r2SCAN+U run on Li2Ni3(P2O7)2 in P21/c, #14 finished: E_form = -2.26 eV per atom
r2SCAN+U run on CrTiMoO6 in P42nm, #102 finished: E_form = -2.53 eV per atom
DFT-r2SCAN run on RhPt2Zn in P4/mmm finished: E_form = -0.30 eV per atom
DFT-r2SCAN run on NbCuGa2 in P4/mmm, #123 finished: E_form = -0.32 eV per atom
DFT-r2SCAN run on Ti2NbNi2 in P4/mbm, #127 finished: E_form = -0.23 eV per atom
DFT-r2SCAN run on SrAgZn2 in R3m finished: E_form = -0.22 eV per atom
r2SCAN+rVV10 run on Rb2LiTaSe4 in Fddd finished: E_form = -1.28 eV per atom
DFT-r2SCAN run on Ba2Ag3Ga in Imm2, #44 finished: E_form = -0.31 eV per atom
DFT-r2SCAN run on La3NiRh in C2/m, #12 finished: E_form = -0.42 eV per atom
DFT-r2SCAN run on CaHfPd6 in P4/mmm, #123 finished: E_form = -0.73 eV per atom
DFT-r2SCAN run on Sc6Ag5Zn in Immm, #71 finished: E_form = -0.29 eV per atom
DFT-r2SCAN run on Ti3Nb2B6 in Cmmm, #65 finished: E_form = -0.94 eV per atom